Simulation summary

## V0.5Ru0.5O2 (Pmma), random alloy
r2SCAN+U results
mean abs. μ_spin in Ru spheres: 0.93 μB
mean abs. μ_spin in V spheres: 0.87 μB

## Aurivillius-phase Bi2W2O9 (Pbcn, #60), neutral vacancy on the bismuth sublattice (V_Bi), under bismuth-rich conditions
r²SCAN results
formation energy before geometry optimization: 9.01 eV
total moment difference (final − initial): 1 μB

## orthorhombic RbTl2CuO2 (Pnnm, #58)
r2SCAN+rVV10 results
convex hull distance ΔE_hull: 40 meV per atom
energy of cohesion: 3.40 eV atom⁻¹
ρ_calc: 7.02 g/cm³
formation energy per atom including spin-orbit coupling: -0.805 eV atom⁻¹

## Cr0.25W0.75B (I41/amd, #141), statistically disordered mixed crystal
r²SCAN results
mixing energy: 7.4 meV per atom
interaction parameter Ω: 0.079 eV per shared site
ρ_calc: 13.5 g/cm³
excess volume relative to Vegard's law: 1.6 %

## Dy2Co7B3 (P6/mmm), (10-10) surface, ending in Dy4Co4 over CoB3 and, on the other side, ending in CoB3 over 8 Co
r²SCAN results
γ_avg: 2.41 J/m²
mean tensile surface stress τ (in-plane average): 1.3 N/m

## monoclinic scandium sesquitelluride (10-2) (P21/m, #11), Te termination above ScTe
r2SCAN+rVV10 results
outward displacement of the outermost Te atoms relative to the slab centre: 0.02 Å

## Ga2Te3 (Cc), Te on Ga's site, site 4a at 0.03 0.25 0.5
HSE06 results
remark: further charges may be stable
(0/+1) CTL above the VBM: 0.32 eV
donor ionization energy (0/+1): 1.03 eV
acceptor ionization energy (−1/0): 0.39 eV
(−1/0) CTL below the CBM: 0.96 eV
(−3/−1) CTL above the VBM: 1.32 eV
(−3/−1) CTL below the CBM: 0.03 eV

## tetragonal rutile tin(IV) oxide, substitutional nitrogen on the oxygen site paired with a hydrogen interstitial defect (N_O–H_i)
HSE06 results
metastable (+3/+4) CTL above the VBM: 0.48 eV
metastable (+3/+4) CTL below the CBM: 2.36 eV
metastable (+2/+3) CTL above the VBM: 0.24 eV
metastable (+2/+3) CTL below the CBM: 2.60 eV

## cubic elemental manganese (211) (I-43m, #217), 6 Mn termination above 2 Mn
r²SCAN results
WF: 3.95 eV
experiment: Mn (I-43m): work function = 3.83 eV (average of many determinations)

## tetragonal Sc2RuAu (100) (P4/mmm, #123), a half layer of Sc termination above RuAu
r²SCAN results
scalar surface stress ½ Tr f (positive if tensile): 1.4 N/m

## orthorhombic Sr2Bi2O7 (Imma, #74), hydrogen interstitial defect (H_i), chemical potential limit: equilibrium with host decomposition phases
r2SCAN with HSE06 band edges results
E_form (EF at midgap): -0.57 eV

## trigonal SrAl2Si2 (0001) (P-3m1, #164), Al termination above Si
r²SCAN results
WF: 4.44 eV

## rhombohedral Co2Sn3Te3 (01-12) (R-3, #148), a half layer of Sn termination above 2 Te
r²SCAN results
WF: 4.69 eV

## hexagonal germanium oxide, substitutional phosphorus on the germanium site paired with a vacancy on the germanium sublattice (P_Ge–V_Ge)
HSE06 results
remark: the host may rearrange around P_Ge–v_Ge(+1); P_Ge–v_Ge can rearrange into a lower defect; v_Ge can rearrange into a lower defect
complex binding energy for P_Ge⁺¹ + V_Ge⁰ -> (P_Ge–V_Ge)⁺¹ (positive means attraction): 1.27 eV

## rhombohedral LaCr6S8 (01-12) (R-3, #148), a half layer of S termination above Cr
r²SCAN results
surface energy per unit area: 0.61 J/m²

## trigonal GaGeO3 (P-31m, #162), substitutional sulfur on the oxygen site (S_O), Δμ at the growth limit of lowest defect ΔHf
r2SCAN with HSE06 band edges results
remark: further charges may be stable
defect formation energy at the valence band maximum (q = 0): 1.12 eV

## CuCdGaS3 (Cm), Cu on Ga's site
r2SCAN with HSE06 band edges results
remark: further charges may be stable
ZPL of the conduction-band-to-defect transition (initial charge state 0): 1.01 eV
lattice reorganization energy λ (e⁻ capture, initial q = 0): 0.07 eV
PL peak position for radiative electron capture by the 0 charge state: 0.94 eV
FWHM at room temperature of the luminescence from electron capture by a centre of charge 0: 0.14 eV

## kotoite-type trinickel diborate (001), Ni termination above 2 O
r2SCAN+U results
onset of empty surface states below the bulk CB edge: 0.86 eV
scalar surface stress ½ Tr f (positive if tensile): -0.5 N/m

## orthorhombic Ge2SeS (Pmc21, #26)
r2SCAN+rVV10 results
Ge–S nearest-neighbor distance: 2.42 Å
Ge–Se nearest-neighbor distance: 2.54 Å

## zincite (zinc monoxide), substitutional silver on the zinc site paired with substitutional indium on the zinc site (Ag_Zn–In_Zn)
r²SCAN results
complex binding energy for Ag_Zn⁰ + In_Zn⁺¹ -> (Ag_Zn–In_Zn)⁺¹ (positive means attraction): 0.14 eV
complex binding energy for Ag_Zn⁻¹ + In_Zn⁺¹ -> (Ag_Zn–In_Zn)⁰ (positive means attraction): 0.48 eV

## tetragonal Ba3Gd2O7 (105) (I4/mmm, #139), BaGd2O2 termination above Ba
r²SCAN results
WF: 3.75 eV

## PbTi₂O₆ (lead titanium oxide) (C2/m), terbium substituting for lead
r2SCAN with HSE06 band edges results
remark: further charges may be stable
unpaired electron count excluding 4f shells at charge +2: 1
unpaired electron count excluding 4f shells at charge -1: 0.00

## beta-tin(II) tetraborate (010), Sn (out of SnB2) termination above 2 O, 2 B (out of SnB2) and O, from the bulk band edges
r²SCAN results
EA: 1.16 eV

## rocksalt scandium monoselenide, Se_i migration, path: the easiest
r2SCAN on a learned potential's paths results
migration barrier: 0.08 eV

## Mo3Si0.25Ga0.75 (Pm-3n), random alloy
r²SCAN results
mixing energy: -1.6 meV per atom
interaction parameter Ω: -0.034 eV per shared site
ρ_calc: 9.65 g/cm³
excess volume relative to Vegard's law: 0.0 %

## α-Al2O3 (R-3c), Y on Al's site next to a vacancy of O
HSE06 results
complex binding energy for Y_Al⁰ + V_O⁺² -> (Y_Al–V_O)⁺² (positive means attraction): 0.96 eV
complex binding energy for Y_Al⁰ + V_O⁺¹ -> (Y_Al–V_O)⁺¹ (positive means attraction): 1.07 eV
complex binding energy for Y_Al⁰ + V_O⁰ -> (Y_Al–V_O)⁰ (positive means attraction): 0.83 eV
complex binding energy for Y_Al⁰ + V_O⁻¹ -> (Y_Al–V_O)⁻¹ (positive means attraction): 1.82 eV
complex binding energy for Y_Al⁰ + V_O⁻² -> (Y_Al–V_O)⁻² (positive means attraction): 1.83 eV

## tetragonal Ga4GeSb2Te (I-42m, #121), substitutional boron on the germanium site (B_Ge)
HSE06 results
acceptor ionization energy (−1/0): 0.01 eV
(−1/0) CTL below the CBM: 0.90 eV

## C18H6F6N2O4 (P21/c), N vacancy, in equilibrium with the phases into which the crystal would decompose
r2SCAN+rVV10 with HSE06 band edges results
defect formation energy at the valence band maximum (q = +1): 1.01 eV
defect formation energy at the valence band maximum (q = 0): 1.27 eV
defect formation energy at the valence band maximum (q = -1): 3.83 eV

## tetragonal Nb7Mo (100) (P4/mmm, #123), Nb3Mo termination above 4 Nb and, on the other side, 4 Nb termination above Nb3Mo
r²SCAN results
γ_avg: 2.66 J/m²
mean tensile surface stress τ (in-plane average): 0.6 N/m

## triclinic C4H6CdClN3O3S (10-2) (P-1, #2), H (out of O2H) termination above 2 O (out of O2H) and C
r2SCAN+rVV10 results
surface energy per unit area: 0.32 J/m²

## Ca2MgO3 (P-3m1), Li on Ca's site
r2SCAN with HSE06 band edges results
remark: further charges may be stable
ZPL of the conduction-band-to-defect transition (initial charge state 0): 4.67 eV
lattice reorganization energy λ (e⁻ capture, initial q = 0): 1.15 eV
mean phonon energy ħω for electron capture at q = 0: 57 meV
S (Huang–Rhys, lower bound) for e⁻ capture at q = 0: 20.3
classical nonradiative multiphonon (NMP) barrier for electron capture in charge state 0: 2.70 eV
PL peak position for radiative electron capture by the 0 charge state: 3.52 eV

## monoclinic MgTi11O20 (010) (Cm, #8), 2 O termination above Ti2O2, Ti2O2, 2 O and MgTiO2, from the bulk band edges
HSE06 results
VBM depth below vacuum: 4.89 eV